Calculated properties

Crystal, Space group, System, Functional, Result
Rb₂AgBr₃Cl, "Amm2, orthorhombic", -, LDA+SOC, density of states N(E) averaged over approximately E_F ± 0.2 eV 0.478 states/eV per atom
GeSi2, Imma, +0.5% uniaxial strain along [010], r2SCAN, distance from Ge to its farthest first-shell neighbor 2.434 angstrom; strain averaged over the two transverse directions -0.096 %